First-principles data

an antiparallel WSe₂/MoSe₂ van der Waals bilayer with stacking sequence AbA/CbC (bottom layer first) (stacking read from the bottom up, capitals denote anions, lattice-matched by strain, electrostatically doped in a symmetric double-gate geometry, carrier temperature 300 K, ions clamped) was studied in r2SCAN+rVV10 (remark: not checked against measurements), where its electronic free energy relative to AbA BaB stacking with 3×10¹³ electrons per cm² equals 21.94 meV per unit cell. A surface Ru atom (bonded to 9 Ru, and to 2 C of the adsorbate; 0.1 Å above the adsorbate-free surface's top heavy atom) beside intact adsorbed imidazole on bare Ru(0001) (coverage 0.99 per nm²) was studied in PBEsol ΔSCF on r2SCAN+rVV10 geometries (remark: its lab check passed, but had no case like this), where its Ru 3d5/2 core-level binding energy relative to EF (calibrated against one experimental peak) equals 279.70 eV and its Ru 3d5/2 chemical shift referenced to the substrate's own Ru 3d5/2 line equals -0.29 eV.